r²SCAN run on Ca3Ga2Pd7 [R-3m, #166] finished: imaginary dielectric function ε2 (interband only) at 0.5 eV = 75, imaginary dielectric function ε2 (interband only) at 0.75 eV = 66, imaginary dielectric function ε2 (interband only) at 1 eV = 42, imaginary dielectric function ε2 (interband only) at 1.25 eV = 29, imaginary dielectric function ε2 (interband only) at 1.5 eV = 21, imaginary dielectric function ε2 (interband only) at 2 eV = 16
r2SCAN+rVV10 run on Sn5BiSb4 [I4/mmm] finished: imaginary dielectric function ε2 (interband only) at 0.5 eV = 10, imaginary dielectric function ε2 (interband only) at 0.75 eV = 26, imaginary dielectric function ε2 (interband only) at 1 eV = 110, imaginary dielectric function ε2 (interband only) at 1.25 eV = 57, imaginary dielectric function ε2 (interband only) at 1.5 eV = 47, imaginary dielectric function ε2 (interband only) at 2 eV = 19
r²SCAN run on Y2Pt2Bi [P4/mbm] finished: imaginary dielectric function ε2 (interband only) at 0.5 eV = 32, imaginary dielectric function ε2 (interband only) at 0.75 eV = 22, imaginary dielectric function ε2 (interband only) at 1 eV = 31, imaginary dielectric function ε2 (interband only) at 1.25 eV = 31, imaginary dielectric function ε2 (interband only) at 1.5 eV = 31, imaginary dielectric function ε2 (interband only) at 2 eV = 22
r²SCAN run on Mo5Cr [Cmmm] finished: imaginary dielectric function ε2 (interband only) at 0.5 eV = 101, imaginary dielectric function ε2 (interband only) at 0.75 eV = 76, imaginary dielectric function ε2 (interband only) at 1 eV = 61, imaginary dielectric function ε2 (interband only) at 1.25 eV = 39, imaginary dielectric function ε2 (interband only) at 1.5 eV = 31, imaginary dielectric function ε2 (interband only) at 2 eV = 31
r²SCAN run on BaMn2S5Y [P4/mmm, #123] finished: imaginary dielectric function ε2 (interband only) at 3 eV = 7.2, imaginary dielectric function ε2 (interband only) at 5 eV = 5.3
r²SCAN run on B2Nb2Ru5Sc [Cmmm, #65] finished: imaginary dielectric function ε2 (interband only) at 0.5 eV = 26, imaginary dielectric function ε2 (interband only) at 0.75 eV = 14, imaginary dielectric function ε2 (interband only) at 1 eV = 16, imaginary dielectric function ε2 (interband only) at 1.25 eV = 18, imaginary dielectric function ε2 (interband only) at 1.5 eV = 22, imaginary dielectric function ε2 (interband only) at 2 eV = 31
r²SCAN run on P4TiW3 [Pm, #6] finished: imaginary dielectric function ε2 (interband only) at 0.5 eV = 50, imaginary dielectric function ε2 (interband only) at 0.75 eV = 35, imaginary dielectric function ε2 (interband only) at 1 eV = 32, imaginary dielectric function ε2 (interband only) at 1.25 eV = 28, imaginary dielectric function ε2 (interband only) at 1.5 eV = 27, imaginary dielectric function ε2 (interband only) at 2 eV = 23
r²SCAN run on CaIrTa [P4/nmm, #129] finished: imaginary dielectric function ε2 (interband only) at 0.5 eV = 26, imaginary dielectric function ε2 (interband only) at 0.75 eV = 20, imaginary dielectric function ε2 (interband only) at 1 eV = 11, imaginary dielectric function ε2 (interband only) at 1.25 eV = 8.8, imaginary dielectric function ε2 (interband only) at 1.5 eV = 5.6, imaginary dielectric function ε2 (interband only) at 2 eV = 12